Q: What does HSE06 give for CdLa2MnO6 [R-3] (on the lattice of MgLa2MnO6)?
A: The theoretical electronic band gap is 3.88 eV.

Q: What does LDA give for ruthenium(III) iodide (RuI3) [P6_3/mcm] (shear strain of +3% between the [0001] and [1-100] directions)?
A: The density of states within about 0.2 eV of the Fermi energy is 0.889 states/eV per atom, the strain-induced change in total energy is 0.515 meV/atom and the τ is 0.199 GPa.